{"formula": "NaLaAl2Ge2", "sg": "Pmm2", "xc": "r²SCAN", "remark": "doubtful: it includes the strain energy of another functional's geometry", "formation energy [eV per atom]": -0.42}
{"formula": "rhombohedral ordered In0.5Ga0.5As0.5Sb0.5", "sg": "R3m", "xc": "r²SCAN", "remark": "doubtful: the gap is so narrow that the bands may be crossed or inverted", "calculated band gap [eV]": 0.13}